Computed values

slab model of the orthorhombic Pca21 Hf0.5Zr0.5O2 (111) surface (free-standing, 6 cation layers), polar axis c, Hf and Zr in alternate planes, with 1 × (OH⁻ added on the positive face and H⁺ added on the negative face), doped with 2 N for O and 1 O vacancy per 45 Å² cell, dopants in the middle layers | r²SCAN on r²SCAN+rVV10 geometries (remark: not checked against measurements) | dopant solution energy referenced to NH3 (taken up) and H2O (released) 3.154 eV per N